First-principles data

formula & symmetry & theory & K$_{0}$ [GPa] \\
\hline
Sr$_{2}$CaAs$_{2}$O$_{8}$ & R$\bar{3}$m & MACE-MPA-0 (machine-learned potential) & 88 \\
Rb$_{6}$TaNbSe$_{6}$Te$_{2}$ & Cm & PET-OMAD-S+D3(BJ) (machine-learned potential) & 19 \\
HfSi$_{2}$C$_{3}$ & P3m1 & SevenNet-0 (machine-learned potential) & 197 \\
NbIr5 & P2/m & r2SCAN & 344 \\
B2 SmRh & - & PET-OMat-S (machine-learned potential) & 98 \\
Cs$_{3}$InF$_{4}$ & R3m & PET-MAD-S 1.6+D3(BJ) (machine-learned potential) & 23 \\
WMo$_{10}$ & C2/m & EAM (force field) & 273 \\
chalcopyrite MgSnSb$_{2}$ & - & PBEsol & 39 \\